Calculated properties

crystal; symmetry; system; theory; remark; isotropic ¹⁹³Ir hyperfine coupling a [MHz]
InGaZnO4; P2/m; Ir on Ga's site, Ga and Zn ordered in rows, charge +1, spin 1/2, about Cs symmetry, nucleus: Ir with 5 O at 1.89 to 2.06 Å, part of the defect and with the most spin; PBEsol on HSE06 geometries; "transition-metal guests' couplings missed their lab check; much of the isotropic part may be the PAW potential's error; the PAW potential made test molecules' isotropic parts too large; the orbital term is left out, and may be large; the isotropic part lacks core polarization"; -46.2